Calculated properties

trigonal lithium silicofluoride (Li$_{2}$SiF$_{6}$) (P$\bar{3}$1m, No. 162) | SevenNet-0+D3(BJ) (machine-learned potential) | bulk modulus: 66 GPa
monoclinic BaSr$_{3}$Cu$_{4}$Sb$_{4}$ (C2/m, No. 12) | SevenNet-l3i5 (machine-learned potential) | bulk modulus: 46 GPa
tetragonal Mg$_{4}$PdTl (I422, No. 97) | PET-OMat-S (machine-learned potential) | bulk modulus: 53 GPa
trigonal TiTa$_{2}$WN$_{4}$ (P3m1, No. 156) | PET-OMAD-S (machine-learned potential) | bulk modulus: 308 GPa
Sr4H5F3 (P-43m) | r²SCAN | bulk modulus: 50 GPa
tetragonal TaZnBi (I4/mmm, No. 139) | HSE06 | bulk modulus: 84 GPa
rhombohedral MgSc$_{2}$SiO$_{6}$ (R$\bar{3}$, No. 148) | PET-OMat-S (machine-learned potential) | bulk modulus: 140 GPa
hexagonal HfNbC$_{2}$ (P$\bar{6}$m2, No. 187) | MACE-MPA-0 (machine-learned potential) | bulk modulus: 246 GPa
tetragonal AlVGe (P4/nmm, No. 129) | SevenNet-l3i5 (machine-learned potential) | bulk modulus: 142 GPa
Ta3TiCN3 (P4mm) | PBEsol | bulk modulus: 336 GPa
monoclinic TaNbAs$_{2}$P$_{2}$ (Cm, No. 8) | r²SCAN | bulk modulus: 152 GPa
FeAuNi (I4mm) | HSE06 | bulk modulus: 126 GPa
tetragonal Ca$_{3}$ZnO$_{4}$ (I4/mmm, No. 139) | rigid-ion Morse (force field) | bulk modulus: 127 GPa
orthorhombic Mn$_{2}$FeNi (Pmm2, No. 25) | MEAM (force field) | bulk modulus: 154 GPa
SrAl2S4 (I422) | SG4 | bulk modulus: 39 GPa
orthorhombic LuAlTa$_{2}$O$_{8}$ (Imm2, No. 44) | PBEsol | bulk modulus: 209 GPa